Within r2SCAN+rVV10 with HSE06 band edges, a film of 3C-Ag (100) on defect chalcopyrite ZnAl2Te4 (100), lattice match 2 (remark: this method failed a lab check: a barrier's change between two metals on one substrate) is found to have an electron barrier of 1.39 eV and a hole barrier of 0.802 eV. Fd-3m ZnFe2O4(110) on P21/c SrBiO3(010) was studied in r2SCAN+rVV10 with HSE06 band edges, where its valence offset (film less substrate) equals -0.359 eV and its conduction offset (film less substrate) equals 1.44 eV. a film of face-centered cubic Al (111) on hexagonal SrIn2P2 (0001) was studied in r2SCAN+rVV10 with HSE06 band edges (remark: this method failed a lab check: a barrier's change between two metals on one substrate), where its electron barrier equals 0.872 eV and its hole barrier equals 0.130 eV. the tetragonal TiAl (110)/orthorhombic Sc2Te3 (001) interface was studied in r2SCAN+rVV10 (remark: this method failed a lab check: work of separation), where its work of separation equals 1.11 J/m². Y3MnC3 [Cmcm] was studied in DFT (r2SCAN), where its work of adhesion to Al(111) by r2SCAN equals 1.59 J/m², its energy of the interface with Al(111) by r2SCAN equals 0.61 J/m² and its wetting ratio with Al(111) by r2SCAN equals 0.843. tetragonal InGaP2 (100) [zincblende (110)] with a rhombohedral CuInO2 (11-20) overlayer was studied in r2SCAN+rVV10 with HSE06 band edges, where its valence offset (film less substrate) equals -0.450 eV and its conduction offset (film less substrate) equals -0.544 eV. I41/amd Sn(100) on P63/mmc Nb2GaC(0001), fit 2 was studied in r2SCAN+rVV10, where its work of separation equals 3.22 J/m², its shortest distance across equals 2.87 Å and its contact potential equals -0.613 eV. I4/mmm Sr4As2O(001) on Fd-3m Si(111), fit 2 was studied in r2SCAN+rVV10, where its shortest distance across equals 2.59 Å.